DFT results

Calculations on O migration toward the Si-terminated (10-12) face of TaSi2 from below (the most weakly bound atom of an adsorbed layer of 4.9 O atoms/nm² (5 per cell), with the others left on the surface, from its most stable site 2.15 to 4.3 Å deep to that up to 2.15 Å deep) with rev-vdW-DF2 (remark: not checked against measurements; not the effective barrier, as the route passes a lower minimum that would trap the atom) yield an energy of the saddle point relative to the starting site, without zero-point energy of 0.28 eV. Calculations on H migration toward the interior of iridium at its stepped (211) surface (the most weakly bound atom of an adsorbed layer of 15.1 H atoms/nm² (11 per cell), with the others left on the surface, from its most stable site up to 2.15 Å deep to that 2.15 to 4.3 Å deep) with RPBE on rescaled rev-vdW-DF2 geometries (remark: not checked against measurements; not the effective barrier, as the route passes a lower minimum that would trap the atom) yield an energy of the saddle point relative to the starting site, without zero-point energy of 0.36 eV. With r²SCAN+rVV10 on rescaled rev-vdW-DF2 geometries, we obtain for outward diffusion of P at the Si-terminated CoSi2(111) surface (2.0 P atoms/nm², from its most stable site up to 2.58 Å deep to that on the surface) (remark: not checked against measurements; the thin clean slab is slightly more stable with its upper planes slid; metastable, as a structure with a displaced host atom lies over 1 eV lower; the saddle leads to a state with a displaced host atom; not the effective barrier, as the route passes a lower minimum that would trap the atom) an energy of the saddle point relative to the starting site, without zero-point energy of 0.04 eV. Calculations on oxygen in-diffusion at the Al-terminated (001) surface of θ-CuAl2 (the most weakly bound atom of an adsorbed layer of 5.5 O atoms/nm² (4 per cell), with the others left on the surface, from its most stable site up to 2.15 Å deep to that 2.15 to 5 Å deep) with BEEF-vdW on rescaled rev-vdW-DF2 geometries (remark: not checked against measurements; not the effective barrier, as the route passes a lower minimum that would trap the atom) yield an energy of the saddle point relative to the starting site, without zero-point energy of 1.48 eV. With r²SCAN+rVV10 on rescaled rev-vdW-DF2 geometries, we obtain for inward migration of N at the Si-terminated t-MoSi2(112) surface (1.2 N atoms/nm², from its most stable site up to 2.15 Å deep to that 2.15 to 4.3 Å deep) (remark: not checked against measurements; not the effective barrier, as the route passes a lower minimum that would trap the atom) an energy of the saddle point relative to the starting site, without zero-point energy of 1.43 eV. Calculations on outward diffusion of S at the Si/Ti-terminated C54-TiSi2(131) surface (axes a < b < c, 1.4 S atoms/nm², from its most stable site 2.15 to 4.3 Å deep to that on the surface) with rev-vdW-DF2 (remark: not checked against measurements; a host atom moved far off its site; metastable, as a structure with a displaced host atom lies over 1 eV lower; a lower minimum on the inner side makes the barrier from there higher; the saddle leads to a state with a displaced host atom; not the effective barrier, as the route passes a lower minimum that would trap the atom) yield an energy of the saddle point relative to the starting site, without zero-point energy of 0.26 eV. With rev-vdW-DF2, we obtain for outward F diffusion at the N-terminated (10-11) surface of ε-TaN (the most weakly bound atom of an adsorbed layer of 4.8 F atoms/nm² (4 per cell), with the others left on the surface, from its most stable site up to 2.15 Å deep to that on the surface) (remark: not checked against measurements; metastable, as a structure with a displaced host atom lies lower; the saddle leads to a state with a displaced host atom; not the effective barrier, as the route passes a lower minimum that would trap the atom) an energy of the saddle point relative to the starting site, without zero-point energy of 0.77 eV. With BEEF-vdW on rescaled rev-vdW-DF2 geometries, we obtain for outward hopping of Cl atoms at the Al3Sc(111) surface with Al/Sc termination (1.1 Cl atoms/nm², from its most stable site 2.15 to 4.3 Å deep to that on the surface) (remark: not checked against measurements; a host atom moved far off its site; the saddle leads to a state with a displaced host atom; not the effective barrier, as the route passes a lower minimum that would trap the atom) an energy of the saddle point relative to the starting site, without zero-point energy of 0.12 eV. With RPBE on rescaled rev-vdW-DF2 geometries, we obtain for N migration toward the interior of ruthenium at its stepped (10-15) surface (the most weakly bound atom of an adsorbed layer of 4.9 N atoms/nm² (5 per cell), with the others left on the surface, from its most stable site up to 2.15 Å deep to that 2.15 to 4.3 Å deep) (remark: not checked against measurements; not the effective barrier, as the route passes a lower minimum that would trap the atom) an energy of the saddle point relative to the starting site, without zero-point energy of 2.32 eV. With r²SCAN+rVV10 on rescaled rev-vdW-DF2 geometries, we obtain for outward diffusion of O at the Al/Ni-terminated NiAl(110) surface (the most weakly bound atom of an adsorbed layer of 5.7 O atoms/nm² (4 per cell), with the others left on the surface, from its most stable site up to 2.15 Å deep to that on the surface) (remark: not checked against measurements; the saddle leads to a state with another adatom moved; not the effective barrier, as the route passes a lower minimum that would trap the atom) an energy of the saddle point relative to the starting site, without zero-point energy of 0.47 eV. With BEEF-vdW on rescaled rev-vdW-DF2 geometries, we obtain for O migration toward the Al-terminated (100) face of RuAl from below (the most weakly bound atom of an adsorbed layer of 5.6 O atoms/nm² (4 per cell), with the others left on the surface, from its most stable site up to 2.15 Å deep to that on the surface) (remark: not checked against measurements; metastable, as a structure with another adatom moved lies lower; the saddle leads to a state with another adatom moved; not the effective barrier, as the route passes a lower minimum that would trap the atom) an energy of the saddle point relative to the starting site, without zero-point energy of 0.22 eV.